crystal; symmetry; system; theory; remark; result
(110) TaRuCoZn surface; F-43m; t_film = 16.9 Å; r2SCAN meta-GGA; -; "mean distance to the nearest neighbour 2.549 Å; distance between the film's outermost nuclei 15.34 Å; shortest distance between two atoms 2.455 Å"
(11-20) Cr2GaN surface; R3m; t_film = 4.2 Å; DFT (PBEsol); -; "mean distance to the nearest neighbour 2.021 Å; distance between the film's outermost nuclei 3.038 Å; shortest distance between two atoms 1.811 Å"
NbCu2; -; thin (110)-oriented layer, t_film ≈ 10 Å, surface ∥ parent {100}_cubic, outermost Cu → Co; DFT (PBEsol); -; "mean distance to the nearest neighbour 2.488 Å; height between the outermost atoms 7.768 Å; distance from a replaced site to the nearest atom of the rest of the film 2.409 Å"
(001) Cd2CuP2O8 surface; P-1; t_film = 6.5 Å; HSE06 hybrid DFT; -; "mean distance to the nearest neighbour 1.658 Å; distance between the film's outermost nuclei 4.622 Å; shortest distance between two atoms 1.517 Å"
TiCo3; I4/mmm; (100) surface, 3.6 Å film; DFT (PBEsol); -; "mean distance to the nearest neighbour 2.316 Å; distance between the film's outermost nuclei 2.302 Å; shortest distance between two atoms 2.298 Å"
(100) BaPd4Ge4 surface; I4/m; t_film = 8.6 Å; r2SCAN meta-GGA; -; "mean distance to the nearest neighbour 2.545 Å; distance between the film's outermost nuclei 7.123 Å; shortest distance between two atoms 2.409 Å"
(100) BaAu2GaAl surface; P4/nmm; t_film = 9.2 Å; r2SCAN meta-GGA; -; "mean distance to the nearest neighbour 2.784 Å; distance between the film's outermost nuclei 7.205 Å; shortest distance between two atoms 2.576 Å"
CaAl2Se4; I422; (100) surface, 11.2 Å film; HSE06 hybrid DFT; -; "mean distance to the nearest neighbour 2.498 Å; distance between the film's outermost nuclei 10.30 Å; shortest distance between two atoms 2.384 Å"
TiSn3S8; P2/m; two-dimensional structure, 1-layer-thick film; HSE06+D3; -; "mean distance to the nearest neighbour 2.504 Å; height between the outermost atoms 2.934 Å; lattice constant a 3.584 Å; lattice constant b 12.52 Å"
(100) LaSeCl surface; Pnma; t_film = 11.3 Å; HSE06 hybrid DFT; -; "mean distance to the nearest neighbour 2.969 Å; distance between the film's outermost nuclei 10.34 Å; shortest distance between two atoms 2.847 Å"
(110) Ti2RuRh surface; Fm-3m; t_film = 6.5 Å; r2SCAN meta-GGA; -; "mean distance to the nearest neighbour 2.600 Å; distance between the film's outermost nuclei 4.432 Å; shortest distance between two atoms 2.527 Å"
(10-11) Ag2Al3 surface; R-3m; t_film = 5.1 Å; r2SCAN meta-GGA; -; "mean distance to the nearest neighbour 2.590 Å; distance between the film's outermost nuclei 4.569 Å; shortest distance between two atoms 2.579 Å"
(100) La4Ag3Sn surface; I4/mmm; t_film = 5.4 Å; r2SCAN meta-GGA; -; "mean distance to the nearest neighbour 3.102 Å; distance between the film's outermost nuclei 2.826 Å; shortest distance between two atoms 3.035 Å"
Ru2Ir; P-3m1; (10-10) surface, 4.7 Å film; r2SCAN meta-GGA; -; "mean distance to the nearest neighbour 2.586 Å; distance between the film's outermost nuclei 2.898 Å; shortest distance between two atoms 2.564 Å"
(100) CaPd2GaGe surface; P4/nmm; t_film = 6.2 Å; r2SCAN meta-GGA; -; "mean distance to the nearest neighbour 2.599 Å; distance between the film's outermost nuclei 4.450 Å; shortest distance between two atoms 2.420 Å"
(10-10) ScPt3Al2 surface; P63/mmc; t_film = 11.1 Å; r2SCAN meta-GGA; -; "mean distance to the nearest neighbour 2.548 Å; distance between the film's outermost nuclei 9.675 Å; shortest distance between two atoms 2.421 Å"
SnGeSe4; P21/m; two-dimensional structure, 1-layer-thick film; HSE06+D3; -; "mean distance to the nearest neighbour 2.581 Å; height between the outermost atoms 3.198 Å; lattice constant a 3.700 Å; lattice constant b 12.79 Å"
CaZnIn4; -; thin (110)-oriented layer, roughly 13 angstroms thick, using the ordered phase's crystallographic axes, outermost calcium atoms replaced by lithium; DFT (PBEsol); -; "mean distance to the nearest neighbour 2.857 Å; height between the outermost atoms 12.25 Å; distance from a replaced site to the nearest atom of the rest of the film 2.890 Å"
(100) MgIrZn2 surface; I4/mmm; t_film = 3.8 Å; r2SCAN meta-GGA; -; "mean distance to the nearest neighbour 2.554 Å; distance between the film's outermost nuclei 3.635 Å; shortest distance between two atoms 2.545 Å"
(100) YVGe surface; P4/nmm; t_film = 5.8 Å; r2SCAN meta-GGA; doubtful; "mean distance to the nearest neighbour 2.698 Å; distance between the film's outermost nuclei 4.030 Å; shortest distance between two atoms 2.586 Å"
KCuTe; -; thin (11-20)-oriented layer, roughly 11 angstroms thick, using the ordered phase's crystallographic axes, outermost potassium atoms replaced by rubidium; DFT (PBEsol); -; "mean distance to the nearest neighbour 2.762 Å; height between the outermost atoms 9.349 Å; distance from a replaced site to the nearest atom of the rest of the film 3.567 Å"
InSn3; -; thin (0001)-oriented layer, thickness ~11 Å, Al replacing the outermost In atoms; DFT (PBEsol); -; "mean distance to the nearest neighbour 3.157 Å; height between the outermost atoms 8.228 Å; distance from a replaced site to the nearest atom of the rest of the film 3.064 Å"
(010) CaYPt2 surface; Amm2; t_film = 9.6 Å; r2SCAN meta-GGA; -; "mean distance to the nearest neighbour 2.793 Å; distance between the film's outermost nuclei 7.854 Å; shortest distance between two atoms 2.674 Å"
(001) NP-LaPdSn surface; -; t_film = 4.0 Å; r2SCAN meta-GGA; -; "mean distance to the nearest neighbour 2.707 Å; distance between the film's outermost nuclei 2.821 Å; shortest distance between two atoms 2.660 Å"
(100) Pt3Au2Cu4 surface; C2/m; t_film = 16.0 Å; r2SCAN meta-GGA; -; "mean distance to the nearest neighbour 2.616 Å; distance between the film's outermost nuclei 14.65 Å; shortest distance between two atoms 2.576 Å"
CrMoCN; P-3m1; (11-20) surface, 5.5 Å film; r2SCAN meta-GGA; doubtful; "mean distance to the nearest neighbour 1.987 Å; distance between the film's outermost nuclei 4.076 Å; shortest distance between two atoms 1.932 Å"
RhClI2; C2/m; two-dimensional structure, 2 monolayers; HSE06+D3; -; "mean distance to the nearest neighbour 2.501 Å; height between the outermost atoms 9.609 Å; mean spacing of the layers 6.625 Å"
CaPtAl; P4/nmm; (100) surface, 10.5 Å film; r2SCAN meta-GGA; -; "mean distance to the nearest neighbour 2.685 Å; distance between the film's outermost nuclei 8.374 Å; shortest distance between two atoms 2.431 Å"
(110) SrYAgSSe2 surface; Cmcm; t_film = 7.8 Å; HSE06 hybrid DFT; -; "mean distance to the nearest neighbour 2.628 Å; distance between the film's outermost nuclei 7.740 Å; shortest distance between two atoms 2.513 Å"
Li2AuSn2; I41/amd; (001) surface, 14.7 Å film; r2SCAN meta-GGA; -; "mean distance to the nearest neighbour 2.718 Å; distance between the film's outermost nuclei 12.92 Å; shortest distance between two atoms 2.673 Å"
Zr3Ru2Si4; C2/m; (010) surface, 6.0 Å film; r2SCAN meta-GGA; -; "mean distance to the nearest neighbour 2.481 Å; distance between the film's outermost nuclei 4.194 Å; shortest distance between two atoms 2.270 Å"
(110) Ag2CuIn4 surface; C2/m; t_film = 4.1 Å; r2SCAN meta-GGA; -; "mean distance to the nearest neighbour 2.679 Å; distance between the film's outermost nuclei 3.077 Å; shortest distance between two atoms 2.632 Å"